We ran PET-MAD-S 1.6 (machine-learned potential) on Ti2WSi6 (001) in C222, orthorhombic (6.5 Å film) and found that its specific surface energy is 1.87 J/m².